GGA-PBE predicts that substitutional Zn on the Ga site (Zn_Ga) (site 2 of 4) in InGa4N5 (R3m, no. 160) (1 in 12) has a substitution energy of 2.18 eV.

LDA gives GaAlAs2 (Cm, no. 8) (remark: doubtful: it includes the strain energy of another functional's geometry) an energy of formation of -0.41 eV per atom.

GGA-PBEsol predicts that the (110) SnPbS2 surface (P4/mmm, no. 123) (11.8 Å film) has an ionization potential of 4.25 eV.

GGA-PBEsol gives the (11-20) MnHgSeTe surface (P3m1, no. 156) (4.4 Å film) (remark: not the ground state) an electron affinity of 4.32 eV.

GGA-PBEsol predicts that the (001) facet of silicon (Si) (C2/m, no. 12) (11.0 Å film, hydrogen-capped) has a distance between the film's outermost nuclei other than H of 10.22 Å and a shortest distance between two atoms other than H of 2.313 Å.

GGA-PBE predicts that the (100) Te8Se surface (C2, no. 5) (11.1 Å film) has an electron affinity of 4.15 eV.

MACE-MPA-0 (machine-learned potential) gives YRe2SiB (Cmcm) a shear modulus (Hill average) of 60.32 GPa, a Young's modulus (Hill average) of 162.0 GPa, a highest zone-centre vibration of the computed cell of 661.0 cm⁻¹, a Poisson's ratio (Hill average) of 0.343, a longitudinal speed of sound in a polycrystal of 4.967 km/s and a transverse speed of sound in a polycrystal of 2.429 km/s.

PET-OMAD-S (machine-learned potential) gives the (10-10) surface of δ-AuSn (P63/mmc) (15.0 Å film) a surface energy of 0.66 J/m².

GGA-PBE gives a neutral missing O atom (V_O) (site 2 of 2) in SrCaAl2O6 (P4/mmm, no. 123) (30-atom cell) a mean outward shift of the defect site's first shell of neighbours of 0.176 Å and a largest shift of a host atom of 0.209 Å.

GGA-PBE gives Ca3Zn6As3Bi2P (P31m, no. 157) a density of states within about 0.4 eV of the Fermi level of 0.047 states/eV per atom and an energy of mixing from CaZn2AsBi and CaZn2AsP in the P3m1 structure of 4.055 meV/atom.

LAK gives a (11-20) thin film of sodium bismuth sulfide (NaBiS2) (about 8 Å thick ({110} on the underlying cubic axes), with Y for the outermost Bi) an electron affinity of 2.15 eV.

HSE06@PBE predicts that a (110) thin film of silica (SiO2) (about 12 Å thick, with S for the outermost O) has a calculated smallest direct gap of 4.381 eV.

GGA-PBE predicts that BaSrCd2As4O14 (P1, no. 1) has a mean electron mass of 0.38 electron masses.

rSCAN gives D024 ThPd3 a calculated band gap of 0.00 eV.

PET-OMat-S (machine-learned potential) gives substitutional Ru on the Co site (Ru_Co) (site 2 of 2) in Co3NiSi8 (Cmmm, no. 65) (1 in 6) a substitution energy of 0.80 eV.

LDA gives a neutral missing Pb atom (V_Pb) (8-fold site) in Pb3ZrTi2O9 (Pm, no. 6) (30-atom cell) a calculated widest gap near the Fermi level of 1.361 eV and a calculated gap between filled and empty levels of 0.970 eV.

PET-OMat-S (machine-learned potential) gives Al4As3P (P-43m, no. 215) a volume of 22.8 Å³ per atom.

GGA-PBEsol gives a neutral Ni vacancy in Ni2In3 (P-3m1) (30-atom cell, Ni-rich) (remark: doubtful) a defect formation energy of 0.67 eV.

GGA-PBEsol predicts that substitutional Ga on the Ge site (Ga_Ge) (5-fold site) in CaBe2Ge2 (Cmme, no. 67) (1 in 12) has a substitution energy of 0.61 eV.

GGA-PBE gives TaNbC2 (C2/m) an energy of formation of -0.65 eV per atom.

In the lab, Zr (α (hcp), P63/mmc) shows a mean surface energy of 1.9 J/m². PET-MAD-S 1.6 (machine-learned potential) predicts that the (0001) omega-zirconium surface (P6/mmm, no. 191) (11.5 Å film) has a surface energy of 2.29 J/m².

GGA-PBEsol gives a neutral Ru vacancy in RuFeS4 (P2/m) (under +1.5% of biaxial strain in the (010) plane (on the ordered crystal's own axes), 24-atom cell) a mean outward shift of the defect site's first shell of neighbours of 0.029 Å and a largest shift of a host atom of 0.116 Å.

r²SCAN gives the (100) surface of Cd4ZnTe5 (Imm2) (4.6 Å film) (remark: doubtful: it includes the strain energy of another functional's geometry) a surface energy of 0.23 J/m².

GGA-PBEsol predicts that substitutional Fe on the Co site (Fe_Co) (site 1 of 4) in RuCo (P3m1, no. 156) (6.25% Fe) has a density of states within about 0.4 eV of the Fermi level of 1.149 states/eV per atom, a spin polarisation near the Fermi level of -2.13 %, a net spin moment of the cell of 17.52 μB and a largest spin moment on one atom of 1.815 μB.